Computed values

Task: estimate the r²SCAN result for Cu2SbAs in Amm2.
Answer: average Bader volume per Cu atom 14.3 Å³, average Bader volume per Sb atom 25.4 Å³ and average Bader volume per As atom 22.8 Å³

Q: What does r²SCAN give for Ca2Au4ZnSi3 in P-4m2?
A: The ⟨q_Bader⟩(Ca) is 1.45 e, the ⟨q_Bader⟩(Au) is -1.15 e, the ⟨q_Bader⟩(Zn) is 0.40 e and the ⟨q_Bader⟩(Si) is 0.43 e.

Q: What does r²SCAN+rVV10 give for monoclinic SrBiAuSe3 in P2_1/m?
A: The EF-referenced center of mass of the occupied Se 4p partial DOS is -2.84 eV.

Q: What does r²SCAN give for monoclinic Nb2RuPd6 in C2/m?
A: The ⟨q_Bader⟩(Nb) is 1.43 e, the ⟨q_Bader⟩(Ru) is -0.38 e and the ⟨q_Bader⟩(Pd) is -0.41 e.

Q: What does r²SCAN+rVV10 give for monoclinic Cs2NaLi2I5 in C2/m?
A: The electron density-of-states effective mass is 0.34 mₑ, the effective density of states in the conduction band at 300 K is 5.1e+18 cm^-3, the ΔE to next CB is 0.60 eV, the effective hole mass is 1.5 mₑ, the hole density-of-states effective mass is 1.8 mₑ and the NV (300 K) is 6e+19 cm^-3.

Q: What does r²SCAN give for TiMo3 in Immm?
A: The principal EFG component Vzz at the Ti site is -0.51 ×10²¹ V/m², the EFG asymmetry (Ti) is 0.29, the magnitude of CQ(Ti) is 3.05 MHz and the highest Ti NQR frequency is 0.648 MHz.

Q: What does r²SCAN+rVV10 give for Ra2HgO2Br2 in C2/m?
A: The ⟨q_Bader⟩(Ra) is 1.61 e, the ⟨q_Bader⟩(Hg) is 0.82 e, the ⟨q_Bader⟩(O) is -1.23 e and the ⟨q_Bader⟩(Br) is -0.79 e.

Q: What does r²SCAN+rVV10 shifted to the HSE06 gap give for monoclinic PrYCl3 in C2/m?
A: The nb(589 nm) is 2.00, the index of refraction at 17° to the a-axis for a wavelength of 589 nm is 1.74 and the refractive index n for 589 nm light polarised at 45° to the c axis is 2.86.

Q: What does r²SCAN+rVV10 give for tetragonal Ba8Sb5S in I-4?
A: The partial DOS of Ba 5d states at EF per eV and Ba atom is 0.25, the partial DOS of Sb 5s states at EF per eV and Sb atom is 0.006, the partial DOS of Sb 5p states at EF per eV and Sb atom is 1.38 and the partial DOS of S 3p states at EF per eV and S atom is 0.053.

Q: What does r²SCAN give for tetragonal Ge3O4 in P4_2/mbc?
A: The modulus of rigidity is 31.5 GPa, the Young's modulus is 84.4 GPa, the Poisson's coefficient ν is 0.34, the ρ is 5.13 g/cm^3, the bulk modulus is 85.9 GPa and the AU is 7.9.

Q: What does r²SCAN + SOC give for hexagonal Ag2HfF6 in P-62m?
A: The spin splitting of the valence band is 0.00 meV and the spin-splitting energy ΔE (CB) is 0.00 meV.

Q: What does r²SCAN+rVV10 give for monoclinic Fr2SnPo3 in C2/m?
A: The ⟨q_Bader⟩(Fr) is 0.76 e, the ⟨q_Bader⟩(Sn) is 0.54 e and the ⟨q_Bader⟩(Po) is -0.69 e.